Calculated properties

| Formula | Symmetry | Case | Theory | Result |
|---|---|---|---|---|
| Sc5Si2Te | Fmmm | I substituting for Te, 1 in 4 | r2SCAN | substitutional energy 1.5 eV |
| AgTlO2 | R-3m | (11-20) surface, 6.9 Å film | MGGAC | E_vac − E_VBM 5.3 eV |
| TaS4 | C2/c | antimony substitutional on sulfur (Sb_S) (site 4 of 4), x_Sb = 6.25% | r2SCAN+rVV10 | calculated energy gap between occupied and unoccupied states 0.000 eV |
| TiGa2(001) surface | I41/amd | d_slab = 12.1 Å | PBEsol | density of states N(E) averaged over approximately E_F ± 0.2 eV 0.418 states/eV per atom |